crystal  case  theory  remark  final-state (screening) part of the Al 2p3/2 shift (relative to the substrate's own line) [eV]
F/AlN(0001) at θ = 0.75 F per surface Al  surface Al atom (bonded to F and 2 N, and to F of the adsorbate; 1.8 Å below the adsorbate-free surface's top heavy atom) beside reacted CF2 (split into C (on Al and N) and 2 × F (on Al)), surface coverage 1.00 nm⁻²  r²SCAN ΔSCF on r²SCAN+rVV10 geometries  its lab check passed, but had no case like this; the slab has an unscreened polarization field; other products may be lower  0.63